DFT results

Pca2₁ ZrO2 with 12.5% Sc on cation sites, compensated by vacancies on 3.12% of O sites, (111) film at 0% biaxial strain, one quasi-random Zr28Sc4O62 cell | r2SCAN meta-GGA (remark: not checked against measurements; the polar phase is strongly distorted) | mean static k value at fixed strain: 30.1 | static dielectric constant perpendicular to the film plane at constant strain: 29.2 | tr(ε∞)/3: 4.92 | εa at fixed strain (static, long axis): 21.6 | strain-clamped static dielectric constant εbb: 27.9 | static k value along the polar c axis at fixed strain: 40.9